Ga on Hf's site near the interface of amorphous HfO2 on amorphous InGaZn4O7, 1.0 Å into the amorphous HfO2 from interface 1, at a site bonded to 7 O
functional: HISS
remark: one site in one model; a metastable level in HSE06; the glass itself may hold the carrier; the same calculation in HSE06 missed its lab check
thermodynamic charge-state transition energy (0/-1) measured from the valence band top of amorphous InGaZn4O7: 0.92 eV

near-interface C_O in an a-Al2O3/a-InGaZn4O7 stack, depth in a-Al2O3 = 0.3 Å, relative to interface 1
functional: HSE06
remark: one site in one model; one charge is only metastable; this method missed its lab check
thermodynamic charge-state transition energy (0/-1) measured from the valence band top of amorphous InGaZn4O7: 3.07 eV